Computed values

Q: What does r²SCAN give for ZrNb (Pmmn)?
A: The shear modulus is 31.7 GPa, the modulus of elasticity in tension is 87.1 GPa, the Poisson's ratio ν is 0.38, the ρ_calc is 7.41 g/cc, the hydrostatic bulk modulus is 117 GPa and the universal anisotropic index is 0.87.

Q: What does r²SCAN give for CaNi4B (P6/mmm)?
A: The shear modulus is 66.5 GPa, the modulus of elasticity in tension is 174 GPa, the Poisson's ratio ν is 0.31, the ρ_calc is 6.48 g/cc, the hydrostatic bulk modulus is 150 GPa and the universal anisotropic index is 0.12.

Q: What does r2SCAN+rVV10 give for RbPbInCl6 (P-31c)?
A: The shear modulus is 4.5 GPa, the modulus of elasticity in tension is 12.3 GPa, the Poisson's ratio ν is 0.37, the ρ_calc is 3.51 g/cc, the hydrostatic bulk modulus is 12.1 GPa and the universal anisotropic index is 5.2.

Q: What does r²SCAN give for Ti2RhGe2 (P4/mbm)?
A: The shear modulus is 98.0 GPa, the modulus of elasticity in tension is 245 GPa, the Poisson's ratio ν is 0.25, the ρ_calc is 7.38 g/cc, the hydrostatic bulk modulus is 162 GPa and the universal anisotropic index is 0.14.

Task: estimate the r²SCAN result for Sr5Pd2Ga (I4/mcm).
Answer: shear modulus 15.8 GPa, modulus of elasticity in tension 40.4 GPa, Poisson's ratio ν 0.28, ρ_calc 4.60 g/cc, hydrostatic bulk modulus 30.1 GPa and universal anisotropic index 0.33

Task: estimate the r2SCAN+rVV10 result for K3FeS3 (P21/c).
Answer: shear modulus 10.8 GPa, modulus of elasticity in tension 28.0 GPa, Poisson's ratio ν 0.30, ρ_calc 2.39 g/cc, hydrostatic bulk modulus 22.5 GPa and universal anisotropic index 0.43

Q: What does r²SCAN give for La2Mn3RhP4 (P-4m2)?
A: The shear modulus is 33.2 GPa, the modulus of elasticity in tension is 87.4 GPa, the Poisson's ratio ν is 0.31, the ρ_calc is 6.08 g/cc, the hydrostatic bulk modulus is 72.7 GPa and the universal anisotropic index is 1.4.

Task: estimate the r²SCAN result for Y3TaO7 (Cmcm).
Answer: shear modulus 97.0 GPa, modulus of elasticity in tension 245 GPa, Poisson's ratio ν 0.26, ρ_calc 6.41 g/cc, hydrostatic bulk modulus 172 GPa and universal anisotropic index 0.06

Task: estimate the r²SCAN result for TmOsB4 (Pbam).
Answer: shear modulus 196 GPa, modulus of elasticity in tension 467 GPa, Poisson's ratio ν 0.19, ρ_calc 11.2 g/cc, hydrostatic bulk modulus 252 GPa and universal anisotropic index 0.06

Q: What does r²SCAN give for Ca2MgBiN (P4/mmm)?
A: The shear modulus is 53.7 GPa, the modulus of elasticity in tension is 126 GPa, the Poisson's ratio ν is 0.17, the ρ_calc is 5.12 g/cc, the hydrostatic bulk modulus is 64.3 GPa and the universal anisotropic index is 0.25.

Task: estimate the r2SCAN+rVV10 result for C10H4N2S6 (P-1).
Answer: shear modulus 8.9 GPa, modulus of elasticity in tension 22.3 GPa, Poisson's ratio ν 0.25, ρ_calc 1.88 g/cc, hydrostatic bulk modulus 12.8 GPa and universal anisotropic index 3.2

Q: What does r²SCAN give for LaRh3Si2 (Imma)?
A: The shear modulus is 93.6 GPa, the modulus of elasticity in tension is 239 GPa, the Poisson's ratio ν is 0.27, the ρ_calc is 8.49 g/cc, the hydrostatic bulk modulus is 175 GPa and the universal anisotropic index is 0.18.

Task: estimate the r²SCAN result for Nb4Co5Bi5 (I-4).
Answer: shear modulus 67.3 GPa, modulus of elasticity in tension 173 GPa, Poisson's ratio ν 0.29, ρ_calc 10.5 g/cc, hydrostatic bulk modulus 135 GPa and universal anisotropic index 0.06

Q: What does r2SCAN+rVV10 give for RbKFe2S4 (C2)?
A: The shear modulus is 11.3 GPa, the modulus of elasticity in tension is 29.1 GPa, the Poisson's ratio ν is 0.29, the ρ_calc is 3.01 g/cc, the hydrostatic bulk modulus is 21.7 GPa and the universal anisotropic index is 3.2.

Q: What does r2SCAN+rVV10 give for C7H8N2O4 (P-1)?
A: The shear modulus is 7.9 GPa, the modulus of elasticity in tension is 20.8 GPa, the Poisson's ratio ν is 0.31, the ρ_calc is 1.56 g/cc, the hydrostatic bulk modulus is 13.9 GPa and the universal anisotropic index is 14.

Task: estimate the r²SCAN result for Zr2Zn (I4/mcm).
Answer: shear modulus 31.0 GPa, modulus of elasticity in tension 84.7 GPa, Poisson's ratio ν 0.37, ρ_calc 6.87 g/cc, hydrostatic bulk modulus 105 GPa and universal anisotropic index 2.6